Simulation summary

[transition-state theory on rev-vdW-DF2//r2SCAN+rVV10] a-SiO₂ (4.1 OH/nm²), reaction O-H* + Hf(NMe2)4 → O-Hf(NMe2)3* + HNMe2 (Hf(NMe2)4 = tetrakis(dimethylamido)hafnium) at a full inhibitor layer of pivalic acid (bound by tBuCOOH + OH* → C5H9O2* + H2O; 2.8 per nm²), less one molecule per cell,, supercell area 1.45 nm², p_gas = 10 Pa (remark: not checked against measurements; from a constrained structure, not a true saddle; one patch of a glass that a learned potential made; the slab has a lower form; the true top may be higher; with estimated vibrations): activation energy for reaction out of the adsorbed state from the Arrhenius equation at 250 °C = 0.47 eV, log10[k(250 °C)/s⁻¹] for the adsorbed precursor state reacting = 5.4, log10(k_rev/s⁻¹) at 250 °C = 0.1, log10 of the fraction of impinging molecules that react at 250 °C = -6.6
[transition-state theory on rev-vdW-DF2//r2SCAN+rVV10] clean (0001) facet of Ru, reaction Ru(EtCp)2 → C14H17Ru* + H* (by C-H scission; Ru(EtCp)2 = bis(ethylcyclopentadienyl)ruthenium) at a full inhibitor layer of diethyl sulfide (bound by Et2S → C2H5S* + C2H5*; 2.5 per nm²), less one molecule per cell,, supercell area 1.57 nm², p_gas = 10 Pa (remark: not checked against measurements; an unconfirmed saddle; the inhibitors move aside, over an unknown barrier; with estimated vibrations): activation energy for reaction out of the adsorbed state from the Arrhenius equation at 250 °C = 0.61 eV, log10[k(250 °C)/s⁻¹] for the adsorbed precursor state reacting = 7.2, log10(k_rev/s⁻¹) at 250 °C = 9.4, log10 of the fraction of impinging molecules that react at 250 °C = -2.2
[transition-state theory on HSE06-D3(BJ)//r2SCAN+rVV10] amorphous Si₃N₄ surface with 4.3 NH₂ nm⁻² and 4.3 NH nm⁻², reaction N-H* + Ru(tmm)(CO)3 → N-Ru(CO)3(tmm·H)* (Ru(tmm)(CO)3 = tricarbonyl(trimethylenemethane)ruthenium) at a full inhibitor layer of butylamine (bound by BuNH2 → C4H11N*; 1.7 per nm²), supercell area 1.16 nm², p_gas = 10 Pa (remark: not checked against measurements; a higher saddle may lie on the way; an unconfirmed saddle; its edge-sharing tetrahedra may be unusually reactive; one patch of a glass that a learned potential made; the slab has a lower form; with estimated vibrations): activation energy for reaction out of the adsorbed state from the Arrhenius equation at 250 °C = 1.38 eV, log10[k(250 °C)/s⁻¹] for the adsorbed precursor state reacting = -1.0, log10 of forward reaction events per site per second at 250 °C, disregarding the reverse reaction = -7.9
[transition-state theory on optB88-vdW//r2SCAN+rVV10] clean (110) facet of W, reaction [C6H5N]H* + Ta(NMe2)5 → [C6H5N]Ta(NMe2)4* + HNMe2 (Ta(NMe2)5 = pentakis(dimethylamido)tantalum) at a full inhibitor layer of aniline (bound by aniline → C6H6N* + ½ H2; 2.0 per nm²), supercell area 1.48 nm², p_gas = 10 Pa (remark: not checked against measurements; an unconfirmed saddle; with estimated vibrations): activation energy for reaction out of the adsorbed state from the Arrhenius equation at 250 °C = 0.66 eV, log10[k(250 °C)/s⁻¹] for the adsorbed precursor state reacting = 3.2, log10(k_rev/s⁻¹) at 250 °C = 9.4, log10 of the fraction of impinging molecules that react at 250 °C = -5.3
[transition-state theory on optB88-vdW//r2SCAN+rVV10] a-Al₂O₃ (7.2 OH/nm²), reaction O-H* + SiMe3Cl → O-SiMe3* + HCl (SiMe3Cl = chlorotrimethylsilane), supercell area 1.11 nm², p_gas = 10 Pa (remark: r2SCAN+rVV10 missed its lab check on sticking probabilities; a lower path may exist; one patch of a glass that a learned potential made; other bonds change too; the slab has a lower form): activation energy for reaction out of the adsorbed state from the Arrhenius equation at 250 °C = 0.52 eV, log10[k(250 °C)/s⁻¹] for the adsorbed precursor state reacting = 5.9, log10(k_rev/s⁻¹) at 250 °C = 6.1, log10 of the fraction of impinging molecules that react at 250 °C = -3.4
[transition-state theory on rev-vdW-DF2//r2SCAN+rVV10] clean (111) facet of Cu, reaction [C8H17S]* + HfCp(NMe2)3 → NMe2* + [C8H17S]Hf(C5H5)(NMe2)2 (HfCp(NMe2)3 = (cyclopentadienyl)tris(dimethylamido)hafnium) at a full inhibitor layer of 1-octanethiol (bound by OctSH → C8H17S* + ½ H2; 6.1 per nm²), supercell area 1.48 nm², p_gas = 10 Pa (remark: not checked against measurements; a surface atom is drawn up, over an unknown barrier; an inhibitor lifts off the surface, over an unknown barrier; from a constrained structure, not a true saddle; with estimated vibrations): activation energy for reaction out of the adsorbed state from the Arrhenius equation at 250 °C = 4.51 eV, log10[k(250 °C)/s⁻¹] for the adsorbed precursor state reacting = -30.7, log10 of the fraction of impinging molecules that react at 250 °C = -46.5
[transition-state theory on r2SCAN+rVV10] a-HfO₂ (6.7 OH/nm²), reaction O-H* + Ru(EtCp)(dmpd) → O-Ru(EtCp)* + Hdmpd (Ru(EtCp)(dmpd) = (2,4-dimethylpentadienyl)(ethylcyclopentadienyl)ruthenium), supercell area 1.19 nm², p_gas = 10 Pa (remark: this method missed its lab check on sticking probabilities; one patch of a glass that a learned potential made): activation energy for reaction out of the adsorbed state from the Arrhenius equation at 250 °C = 1.32 eV, log₁₀ of the Arrhenius prefactor for the surface reaction starting from the adsorbed state, in s⁻¹, at 250 °C = 11.9, log10[k(250 °C)/s⁻¹] for the adsorbed precursor state reacting = -0.8, log10(k_rev/s⁻¹) at 250 °C = 7.0, log10 of the fraction of impinging molecules that react at 250 °C = -6.2